DFT results

1. La4P2Te [R-3m]: r2SCAN+rVV10 log moment slope with log volume 0.29, hydrostatic bulk modulus 53.1 GPa
2. monoclinic NiCa2 [No. 12]: r2SCAN+rVV10 log moment slope with log volume 17.8, hydrostatic bulk modulus 24.0 GPa
3. orthorhombic RuVP2 [No. 26]: r2SCAN meta-GGA log moment slope with log volume 4.10, hydrostatic bulk modulus 174 GPa
4. Sr2CoScAsO3 [P4/nmm]: r2SCAN meta-GGA log moment slope with log volume 0.69, hydrostatic bulk modulus 98.7 GPa
5. hexagonal Co3MnYB [No. 191]: r2SCAN meta-GGA log moment slope with log volume 1.18, hydrostatic bulk modulus 134 GPa
6. V5Fe6Ga [Immm]: r2SCAN meta-GGA log moment slope with log volume 2.06, hydrostatic bulk modulus 124 GPa
7. tetragonal Ir4FeY2Si3 [No. 115]: r2SCAN meta-GGA log moment slope with log volume 0.88, hydrostatic bulk modulus 189 GPa
8. monoclinic Ta2CrTe2Se4 [No. 7]: r2SCAN+rVV10 log moment slope with log volume 0.68, hydrostatic bulk modulus 33.0 GPa
9. V2Pd9Bi [P4/mmm]: r2SCAN meta-GGA log moment slope with log volume 0.99
10. orthorhombic Al2MnTi8 [No. 71]: r2SCAN meta-GGA log moment slope with log volume 4.06, hydrostatic bulk modulus 110 GPa
11. hexagonal Co11Y3B4 [No. 191]: r2SCAN meta-GGA log moment slope with log volume 1.21, hydrostatic bulk modulus 179 GPa
12. monoclinic Pd4Ti2ZrSb4 [No. 6]: r2SCAN meta-GGA log moment slope with log volume 4.72, hydrostatic bulk modulus 109 GPa
13. monoclinic MoTa2SeS5 [No. 8]: r2SCAN+rVV10 log moment slope with log volume 2.41, hydrostatic bulk modulus 38.3 GPa
14. Tl5V3Cl12 [P-62m]: r2SCAN+U+rVV10 log moment slope with log volume -0.03, hydrostatic bulk modulus 28.8 GPa
15. Mn3Si [Pmmn]: r2SCAN meta-GGA log moment slope with log volume 1.25, hydrostatic bulk modulus 112 GPa
16. Sr3ZnN [Pm-3m]: r2SCAN+rVV10 log moment slope with log volume -0.14, hydrostatic bulk modulus 40.5 GPa